A C atom (in C3H9Si; bonded to 3 H and Si; one of 3 alike) of the adsorbed product of the step SiMe3(NMe2) → SiMe3* + NMe2* on adsorbate-free Ru(0001) (coverage = 0.99/nm2) was studied in RPBE ΔSCF on r2SCAN+rVV10 geometries (remark: its lab check passed, but had no case like this; the product may have lower forms), where its C 1s BE (vs. EF, one-point calibration to experiment) equals 283.40 eV. A C atom (in C4H12NSi; bonded to 3 H and Si; one of 2 alike) of reacted SiMe2(NMe2)2 (split into C4H12NSi (on Al and O) and C2H6N (on Al)) on bare α-Al₂O₃ (0001) substrate (coverage = 0.73/nm2) was studied in r2SCAN ΔSCF on r2SCAN+rVV10 geometries (remark: its lab check passed, but had no case like this; other products may be lower), where its C 1s BE (vs. E_vac of the adsorbate-free surface, one-point calibration to experiment) equals 289.04 eV. Within r2SCAN ΔSCF on r2SCAN+rVV10 geometries, a C atom (in C2H5O; bonded to 2 H, O and C) of reacted SiMe3(OEt) (split into C3H9Si (on O) and C2H5O (on Mo)) on Mo(110)-(2×1)-O (θ = 1/2, 3-fold hollow sites) (coverage = 0.89/nm2) (remark: its lab check passed, but had no case like this; other products may be lower) is found to have a C 1s BE (vs. EF, one-point calibration to experiment) of 286.22 eV. A C atom (bonded to O and 2 C; one of 2 alike) of intact adsorbed acetylacetone (enol) on dehydrated a-SiO₂ surface carrying free OH groups (1.4 per nm²) alongside strained, exposed Si atoms (coverage = 0.69/nm2) was studied in PBEsol ΔSCF on r2SCAN+rVV10 geometries (remark: its lab check passed, but had no case like this; one small patch, and a learned potential made the glass; the surface is metastable, as it has a lower form; at best metastable, as a reacted form is lower; less sure, as electrons probably drifted into a level that the hole pulls down), where its C 1s BE (vs. E_vac of the adsorbate-free surface, one-point calibration to experiment) equals 293.72 eV. Within r2SCAN ΔSCF on r2SCAN+rVV10 geometries, a C atom (in C2H6N; bonded to 3 H and N; one of 2 alike) of the adsorbed product of the step SiMe3(NMe2) → SiMe3* + NMe2* on GaAs(110) (clean surface) (coverage = 0.74/nm2) (remark: its lab check passed, but had no case like this; the product may have lower forms) is found to have a C 1s BE (vs. E_vac of the adsorbate-free surface, one-point calibration to experiment) of 289.73 eV. A C atom (bonded to O and 2 C, and to Cu of the surface; C-O 1.44 Å, C-C 1.47 to 1.52 Å, C-surface Cu 2.05 Å) of intact adsorbed hexafluoroacetylacetone (enol) on adsorbate-free Cu(111) (coverage = 1.14/nm2) was studied in RPBE ΔSCF on r2SCAN+rVV10 geometries (remark: its lab check passed, but had no case like this), where its C 1s BE (vs. EF, one-point calibration to experiment) equals 285.35 eV. Within r2SCAN ΔSCF on r2SCAN+rVV10 geometries, a C atom (bonded to 2 H, C and Al, and to Ru of the surface; C-C 1.53 Å, C-Al 2.01 Å, C-surface Ru 2.52 Å) of intact adsorbed AlEt3 on bare RuAl(110) (coverage 1.00 per nm²) (remark: its lab check passed, but had no case like this) is found to have a C 1s BE (vs. EF, one-point calibration to experiment) of 283.38 eV. A C atom (in C5H9O2; bonded to 3 H and C; one of 3 alike) of reacted tBuCOOH (split into C5H9O2 (on Ti) and H (on Ti)) on bare TiN(100) (coverage 0.86 per nm²) was studied in r2SCAN ΔSCF on r2SCAN+rVV10 geometries (remark: its lab check passed, but had no case like this; other products may be lower; the hole is probably overscreened in this small cell; a charge-transfer final state, so the main line may lie higher), where its C 1s BE (vs. EF, one-point calibration to experiment) equals 285.82 eV. Within r2SCAN ΔSCF on r2SCAN+rVV10 geometries, a C atom (in C4H10AlO; bonded to 3 H and C; one of 2 alike) of the adsorbed product of the step N-H* + AlMe2(OiPr) → N-AlMe(OiPr)* + CH4 on AlN(10-10) with one NH₂ adsorbed at each top-layer Al site and one H at each top-layer N site (coverage = 1.08/nm2) (remark: its lab check passed, but had no case like this; the product may have lower forms) is found to have a C 1s BE (vs. E_vac of the adsorbate-free surface, one-point calibration to experiment) of 289.26 eV. A C atom (bonded to 2 O and C) of intact adsorbed acetic acid on NiAl(110) (clean surface) (coverage = 1.08/nm2) was studied in r2SCAN ΔSCF on r2SCAN+rVV10 geometries (remark: its lab check passed, but had no case like this; at best metastable, as a reacted form is lower), where its C 1s BE (vs. EF, one-point calibration to experiment) equals 287.86 eV. Within r2SCAN ΔSCF on r2SCAN+rVV10 geometries, a C atom (bonded to H and 2 O) of intact adsorbed HCOOH on bare CoSi₂(111) slab whose topmost trilayer is Si–Co–Si (coverage = 0.91/nm2) (remark: its lab check passed, but had no case like this; at best metastable, as a reacted form is lower) is found to have a C 1s BE (vs. EF, one-point calibration to experiment) of 287.47 eV. A C atom (bonded to H and 2 C; one of 2 alike) of gaseous thiophene (isolated molecule) was studied in r2SCAN ΔSCF on r2SCAN+rVV10 geometries, where its C 1s core ionization energy (vacuum-level reference, calibrated using one measured peak) equals 290.44 eV, its ΔEB(C 1s) relative to C bound to 4 H in CH₄(g) equals -0.40 eV, its C 1s XPS shift due to initial-state effects, relative to C with 4 bonded H neighbors in CH₄ vapor equals 0.81 eV and its C 1s core-level shift minus its initial-state part, relative to C bonded to 4 H in gas-phase CH₄ equals -1.21 eV. Within r2SCAN ΔSCF on r2SCAN+rVV10 geometries, a C atom (bonded to O and Mo; one of 6 alike) of gaseous hexacarbonylmolybdenum (Mo(CO)6) (isolated molecule) (remark: its lab check passed, but lacked some of these elements) is found to have a C 1s core ionization energy (vacuum-level reference, calibrated using one measured peak) of 293.40 eV, a ΔEB(C 1s) relative to C bound to 4 H in CH₄(g) of 2.56 eV, a C 1s XPS shift due to initial-state effects, relative to C with 4 bonded H neighbors in CH₄ vapor of 4.15 eV and a C 1s core-level shift minus its initial-state part, relative to C bonded to 4 H in gas-phase CH₄ of -1.59 eV. Within r2SCAN ΔSCF on r2SCAN+rVV10 geometries, a C atom (in C2H6Ga; bonded to 3 H and Ga; one of 2 alike) of the adsorbed product of the step O-H* + GaMe3 → O-GaMe2* + CH4 on β-phase Ga₂O₃ (010) facet with a hydroxyl layer of 5.8 terminally bound and 5.8 bridge-bonded OH per nm² (coverage = 0.73/nm2) (remark: its lab check passed, but had no case like this; the product may have lower forms) is found to have a C 1s BE (vs. E_vac of the adsorbate-free surface, one-point calibration to experiment) of 288.49 eV. Within PBEsol ΔSCF on r2SCAN+rVV10 geometries, a C atom (in C12H30HfN3; bonded to 2 H, N and C; one of 6 alike) of the adsorbed product of the step N-H* + Hf(NEt2)4 → N-Hf(NEt2)3* + HNEt2 on β-Si3N4(0001) with 6.0 NH2 and 6.0 NH per nm² (coverage 0.67 per nm²) (remark: its lab check passed, but had no case like this; the product may have lower forms) is found to have a C 1s BE (vs. E_vac of the adsorbate-free surface, one-point calibration to experiment) of 289.42 eV. A C atom (bonded to 2 H and 2 C; one of 2 alike) of gaseous (benzene)(1,3-cyclohexadiene)ruthenium (Ru(C6H6)(chd)) (free gas-phase molecule) was studied in r2SCAN ΔSCF on r2SCAN+rVV10 geometries (remark: its lab check passed, but lacked some of these elements), where its C 1s core ionization energy (vacuum-level reference, calibrated using one measured peak) equals 289.73 eV, its ΔEB(C 1s) relative to C bound to 4 H in CH₄(g) equals -1.11 eV, its C 1s XPS shift due to initial-state effects, relative to C with 4 bonded H neighbors in CH₄ vapor equals 0.09 eV and its C 1s core-level shift minus its initial-state part, relative to C bonded to 4 H in gas-phase CH₄ equals -1.20 eV.